In the lab, SiC (P63mc) shows a formation enthalpy of -65.2 kJ/mol (6H, 298 K). Within PBE+D3(BJ), 6H-SiC (space group P63mc) (started as P63mc) (remark: doubtful: it includes the strain energy of another functional's geometry) is found to have a formation energy per atom of -0.30 eV/atom.
Li$_{3}$Ag (space group P6$_{3}$/mmc) was studied in PBE, where its formation energy per atom equals -0.16 eV/atom.
MgSnSb$_{2}$ (space group Ima2) was studied in PBE, where its formation energy per atom equals -0.05 eV/atom.
Within r2SCAN, TaNiIn2 (space group I4/mmm) (remark: doubtful: it includes the strain energy of another functional's geometry) is found to have a formation energy per atom of 0.36 eV/atom.
Sb$_{3}$Ga$_{2}$P$_{4}$As (space group R3m) was studied in PBE+D3(BJ) (remark: doubtful: it includes the strain energy of another functional's geometry), where its formation energy per atom equals 0.16 eV/atom.
ordered Zr$_{0.5}$Ti$_{0.5}$Si (space group P2$_{1}$/m) was studied in WC, where its formation energy per atom equals -0.90 eV/atom.
Experiment gives Rb2TiCl6 (Fm-3m) a formation enthalpy of -1767 kJ/mol, or -2.035 eV/atom. Within LAK, vacancy-ordered double perovskite Rb$_{2}$TiCl$_{6}$ (space group Fm$\bar{3}$m) (remark: doubtful: it includes the strain energy of another functional's geometry) is found to have a formation energy per atom of -2.19 eV/atom.
PbCd$_{4}$S$_{5}$ (space group I4/mmm) was studied in LDA, where its formation energy per atom equals -0.58 eV/atom.